DFT results

With DD-PBE0 on HSE06 geometries, we obtain for Cd substituting for Sn in rutile stannic oxide (charge -1, spin 1/2, about C2h symmetry, nucleus: O with 2 Sn at 2.01 Å and 1 Cd at 2.16 Å, 3.05 Å from the atom with the most spin, mean of 2 alike) an a_iso(¹⁷O) of -23.4 MHz, a uniaxial hyperfine constant b of the oxygen-17 nucleus (A∥ = a + 2b) of -15.0 MHz, a ¹⁷O quadrupole coupling constant of 6.87 MHz and a site spin magnetisation (Voronoi-cell integration) of 0.088 electrons.

With HSE06 on r²SCAN geometries, we obtain for an extra Rh atom in amorphous TeO2 (charge 0, mean over cells' lowest sites) (remark: not checked against measurements; a learned potential made the glass) a solution energy relative to a free Rh atom of -3.35 eV.

With r²SCAN, we obtain for the recoil ejection of SiI from the surface of dimerized Si(100) (2×1) carrying 1.7 I atoms/nm² on former H sites of an adlayer of one H per dimer atom (SiI with 3 Si-Si bonds to the surface given a translational kick straight out along the normal, its Si starting 2.28 Å under the highest atom, in a 1.18 nm² cell at 0 K) (remark: Bader's method divides the host's own bonds unreliably) a q(Si) of the kicked atom (Bader partitioning, before recoil) of 0.34 e and a mean Bader charge on the bonded Si neighbors before the kick of 0.25 e.

With r²SCAN on HSE06 geometries, we obtain for Zn in an interstitial position in zincblende SiGe in F4̄3m (an ordered alloy, charge +1, spin 1/2, about Td symmetry, nucleus: Si with 4 Ge at 2.40 Å, 9.91 Å from the atom with the most spin, mean of 12 alike) a site spin magnetisation (Voronoi-cell integration) of 0.006 electrons.

Calculations on the band of the antisymmetric C-H stretch of CH2 bonded to two C (mixed with the antisymmetric C-H stretch of CH2 bonded to C and Si; antisymmetric C-H stretch of CH3 bonded to C; one mode per cell) at the reacting site after the step O-H* + Si(nPr)Cl3 → O-Si(nPr)Cl2* + HCl on hydroxylated α-Al₂O₃(0001) slab bearing 15.3 bridging OH per square nanometer of surface (1.4 nm² surface cell) with GGA-PBEsol (remark: the product may have lower forms) yield a d_avg of the bonds involved in the stretching mode of 1.105 Å.

With PBEsol ΔSCF on r²SCAN+rVV10 geometries, we obtain for an F atom (bonded to 2 W of the surface; one of 2 alike) of the adsorbed product of the step WF5* → WF4* + F* (earlier: WF6 dissociates at its bond to F) on clean W(110) (adsorbate coverage of 0.88 per nm²) (remark: its lab check passed, but had no case like this; the product may have lower forms) an E_B(F 1s) (E_F = 0, calibrated to one experimental line) of 684.58 eV.

Calculations on Ti on Hf's site next to Zr on Hf's site in monoclinic HfO2 in P21/c (charge +1, spin 1/2, about C1 symmetry, nucleus: Hf with 7 O at 2.03 to 2.27 Å, 2.27 Å from the atom with the most spin) with DD-PBE0 on HSE06 geometries yield a site spin magnetisation (Voronoi-cell integration) of -0.010 electrons.

With RPBE//rev-vdW-DF2, we obtain for CH₃CH₂CH₂CH₂* → CH₃CH₂CH₂CH* + H* on Si-terminated HfSi(210) (b < c < a) (remark: not checked against measurements) a reaction energy for separately adsorbed reactants and products of -0.19 eV.

Calculations on Ir on Ga's site in zinc-blende GaAs in F-43m (charge +1, spin 1/2, about C3v symmetry, nucleus: Ga with 4 As at 2.44 to 2.48 Å, 4.08 Å from the atom with the most spin, mean of 3 alike) with PBEsol on HSE06 geometries (remark: sensitive to the k-mesh; rough, as it's sensitive to the k-mesh; the isotropic part lacks core polarization) yield an A_iso(⁶⁹Ga) of 159 MHz and an axial hyperfine coupling constant b of ⁶⁹Ga (with A∥ = a + 2b) of 7.70 MHz.

Calculations on vacancy-mediated Fe diffusion in OsAl in Pm3̄m (substitutional on the Os site, paired with V_Os) with optB86b-vdW on r²SCAN geometries (remark: not checked against measurements; an upper bound; activation energies built on it missed their lab check) yield a migration barrier in all three dimensions of 2.67 eV and a highest saddle-point energy for solute jumps, relative to the most stable solute–vacancy pair of 2.14 eV.

With optB86b-vdW on r²SCAN geometries, we obtain for vacancy-mediated Ca diffusion in Ru₂Al₃ in I4/mmm (substitutional on the Al site, paired with V_Al) (remark: not checked against measurements) a binding energy of the solute–vacancy pair (positive values mean binding) of 0.53 eV.

With GGA-PBEsol, we obtain for an ordered alloy with lead at a site fraction x = 1/16 on the copper sublattice of copper in Fm3̄m (Cu₁₅Pb (neutral, Im-3m), loaded in tension along [110] with the transverse and shear stresses relaxed) a true tensile stress at 1% strain of 1.12 GPa, a true tensile stress at 2.5% strain of 2.45 GPa, a true tensile stress at 5% strain of 3.65 GPa, a true tensile stress at 6.2% strain of 3.82 GPa, a true tensile stress at 6.8% strain of 3.84 GPa and a true tensile stress at 7.5% strain of 3.82 GPa.